DFT-HSE06 gives the (11$\bar{2}$0) surface plane of Na$_2$Li$_2$SrP$_2$ in R$\bar{3}$m (11.1 Å slab) a computed smallest direct gap of 1.538 eV.
DFT-PBEsol gives the (110) surface plane of Rb$_2$TeSe$_2$ in Cmc2$_1$ (12.7 Å slab) a computed smallest direct gap of 0.992 eV.
DFT (LDA) predicts that the (11-20) surface of CuAlSe2 in R3m (5.9 Å film) has a computed smallest direct gap of 0.203 eV. Measurements on bulk CuAlSe2 (I-42d) find a band gap of 2.67 eV (direct).
DFT-HSE06 gives the (11$\bar{2}$0) surface plane of ScIn$_2$AlN$_4$ in R3m (6.3 Å slab) a computed smallest direct gap of 0.562 eV.
optPBE-vdW gives the (100) surface plane of BaCaZnP$_2$ in Cmc2$_1$ (4.2 Å slab) a computed smallest direct gap of 0.691 eV.
BLYP gives the (001) surface plane of CsO$_4$Br in I4$_1$/amd (18.5 Å slab) a computed smallest direct gap of 3.742 eV.
DFT-HSE06 gives Pb2CdTe3 in P-3m1 a computed smallest direct gap of 1.242 eV.
DFT-HSE06 gives InAlO$_3$ in R3c a computed smallest direct gap of 4.214 eV.
HISS gives the (11$\bar{2}$0) surface plane of Ga$_2$Al$_3$PAs$_4$ in R3m (4.0 Å slab) a computed smallest direct gap of 3.053 eV.
MS-PBEl predicts that the (11$\bar{2}$0) surface plane of Mg$_2$Cd$_3$S$_4$Se in R3m (8.2 Å slab) has a computed smallest direct gap of 2.459 eV.
DFT-HSE06 predicts that Rb$_2$PoCl$_6$ in I4/m has a computed smallest direct gap of 4.505 eV.
DFT-HSE06 predicts that the (100) surface of Fr4TlBr5 in I4 (11.3 Å film) has a computed smallest direct gap of 4.864 eV.
DFT-HSE06 predicts that ordered Cd$_{0.6}$Hg$_{0.4}$Se in R3m has a computed smallest direct gap of 0.634 eV.
DFT-r2SCAN predicts that the (100) surface of In3Ga2P5 in C2 (18.0 Å film) has a computed smallest direct gap of 1.528 eV.
HISS predicts that the (11$\bar{2}$0) surface plane of Cs$_2$K$_2$HgSb$_2$ in R$\bar{3}$m (12.2 Å slab) has a computed smallest direct gap of 1.248 eV.
N12-SX gives the (100) surface plane of MgH$_2$OCl$_2$ in Pnma (8.8 Å slab) a computed smallest direct gap of 6.335 eV.